DFT results

Formula	Space group	System	Method	Remark	Result
InPdPtY	F-43m	Zn_Pt, 1/8 substitution	r²SCAN+SOC	-	electronic DOS in a window of about ±0.4 eV centered on the Fermi energy 0.453 states/eV per atom
Ba2Ag2Se3	P-1	neutral Ag-on-Se antisite (4-fold site), 28-atom cell, from the pure elements	DFT-PBEsol	-	formation energy E_f 3.28 eV
NNb	P-62m	V_N^{0}, 36-atom host supercell	DFT (r2SCAN)	-	average outward displacement of the defect's nearest neighbors -0.006 Å; maximum displacement of a host atom from its unrelaxed position 0.062 Å
Ba2TaNbO6	Fm-3m	Fe substituting for Ta, 1 in 4	optB88-vdW	-	spin polarisation in the vicinity of the Fermi level -22.65 %; maximum spin magnetic moment on a single atom 3.391 Bohr magnetons
NpNi2Si2	I4/mmm	neutral C interstitial, 40-atom cell	DFT (LDA)	doubtful: the result may have an error that comes from the set-up or the analysis	maximum spin magnetic moment on a single atom 3.210 Bohr magnetons
Cd5HgSe6	Cm	-	HISS	-	theoretical maximum bandgap in the neighbourhood of the Fermi energy 1.603 eV; theoretical gap between the highest occupied and lowest unoccupied levels 1.603 eV
CoFe10Mn2Ni	Amm2	-	MACE-MPA-0 (machine-learned potential)	-	bulk elastic modulus 127 GPa
Mg3Y2Cu	R-3m	neutral Cu vacancy, 24-atom cell, from the pure elements	DFT (LDA)	doubtful: it includes the strain energy of another functional's geometry	formation energy E_f 0.82 eV